DFT results

Q: What does RPBE+D4 give for C at the Cu(111)/bilayer graphene coincidence interface (0.66 nm² per solute atom, 12:13 coincidence of surface unit cells, 16.1° in-plane rotation, strain in graphene of -1.5% and -1.5%) (remark: not checked against measurements; an idealized interface, with no sites tried inside the graphene)?
A: The ΔE_seg for the lowest-energy segregation site, bulk Cu interstitial reference (negative = attractive) is -0.31 eV.

Q: What does ωB97M-V//ωB97X-D3(BJ) give for electron-impact cracking of CClBr gas to CBr⁺ + Cl + 2e⁻?
A: The thermochemical threshold Eth(0 K) is 12.11 eV.

Q: What does DFT-PBEsol give for wurtzite AlN with 27.1% Sc on the cation sublattice (fully relaxed Al35Sc13N48 supercell, one special quasi-random structure)?
A: The cell length a is 3.235 angstrom and the lattice parameter c is 4.997 angstrom.

Task: estimate the LAK on r2SCAN geometries result for a Zn atom (bonded to 3 O; to 4 O without the defect; 1.73 Å from the defect) at an O vacancy (charge 0; the missing O was bonded to 1 Ga and 2 Zn; nearest metals Ga at 1.6 Å, Zn at 1.7 Å, Zn at 1.7 Å, Zn at 3.0 Å and Zn at 3.2 Å) in amorphous In-Ga-Zn oxide (In:Ga:Zn = 5:1:3) (remark: such values missed their lab check; a learned potential made the glass; the sign means little, as η is near 1).
Answer: ⁶⁷Zn quadrupole coupling C_Q (eQV_zz/h) 9.8 MHz

Task: estimate the a mean-field microkinetic model on rev-vdW-DF2 (worse than guessing on published processes) result for thermal ALD of MoSi2 on the Si-terminated (112) face of MoSi2 in its tetragonal structure (Mo(C6H6)2 pulse then SiH2I2 pulse) (doses: 10 Pa for 2 s then 100 Pa for 10 s, with 5 s purges) (remark: this model missed its lab check; the model has no sink for the precursor's carbon, so any that stays limits growth; some by-products' volatility is assumed; saturation is unsure, as dense layers rebuild the surface; self-limited growth, with solid SiC favoured).
Answer: net Mo growth per cycle at 300 °C 0.19 atoms/nm² and net Si growth per cycle at 300 °C 0.37 atoms/nm²

Task: estimate the DFT-HSE06 result for P_N in sinoite (Si2ON2) (remark: this charge state isn't settled).
Answer: shortest P–Si separation, defect charge -3 2.09 angstrom and off-centre displacement of the P atom at charge -3 2.31 angstrom

Q: What does rev-vdW-DF2 + harmonic transition-state theory give for C diffusion into the Al/Co-terminated CoAl(110) surface (1.5 carbon atoms nm⁻², surface to subsurface (depth ≤ 2.15 Å), most stable site in each region) (remark: not checked against measurements)?
A: The decimal logarithm of the rate constant k in reciprocal seconds at 200 °C is -0.2, the decimal logarithm of the rate constant k in reciprocal seconds at 300 °C is 2.1 and the decimal logarithm of the rate constant k in reciprocal seconds at 400 °C is 3.8.

Q: What does r2SCAN+rVV10//rev-vdW-DF2 give for the reaction Mo((CH3)3CN)2(N(CH3)2)2* → Mo((CH3)3CN)2(N(CH3)2)* + N(CH3)2* on Mo(110) (remark: the same calculation in rev-vdW-DF2 missed its lab check)?
A: The activation energy (Ea) relative to the adsorbed reactant state is 0.74 eV and the transition-state energy relative to the gas-phase reactant is -4.54 eV.

Q: What does DFT-r2SCAN give for Os solute atom at an Ru lattice site near the I1 SF on (0001) of Ru [P6_3/mmc] (remark: not checked against measurements)?
A: The E_seg at the site nearest the fault plane, negative for binding is 0.014 eV and the minimum segregation energy among sites near the fault, negative if attractive is -0.007 eV.

Q: What does binary-encounter-Bethe (BEB) theory on Hartree-Fock orbitals with an ωB97M-V threshold give for gaseous SiEt2Cl (name: chlorodiethylsilicon) (remark: not checked against measurements)?
A: The kiz (Maxwellian, Te = 2 eV) is 5.9e-16 m³/s, the kiz (Maxwellian, Te = 3 eV) is 3.9e-15 m³/s, the kiz (Maxwellian, Te = 5 eV) is 2.4e-14 m³/s and the kiz (Maxwellian, Te = 10 eV) is 1.2e-13 m³/s.

Q: What does rev-vdW-DF2 give for CuCl adsorbed on the CH3-precovered Al-terminated θ-CuAl2(001) surface (4.1 CH3/nm²) (simulation cell of 1.46 nm² in the surface plane) (remark: this method missed its lab check on clean surfaces; the surface itself rearranges; an adsorbed state may be short-lived; it may split as it lands)?
A: The adsorption energy (negative values indicate binding) is -3.26 eV and the adsorption energy relative to that on the clean surface (positive = destabilized) is 0.07 eV.

Q: What does r2SCAN+rVV10 give for the reaction [C2H3O2]* + Hf(NO3)4 → NO3* + [C2H3O2]Hf(NO3)3 at a full inhibitor layer of acetic acid (bound by AcOH + OH* → C2H3O2* + H2O; 3.4 per nm²) on amorphous SiO2 with 4.1 OH/nm² (lateral cell area: 1.45 nm²) (remark: an unconfirmed saddle; one patch of a glass that a learned potential made; the slab has a lower form)?
A: The Bader charge on the reacting Si atom in the transition state is 3.33 e and the Bader charge on the reacting Hf atom in the transition state is 2.72 e.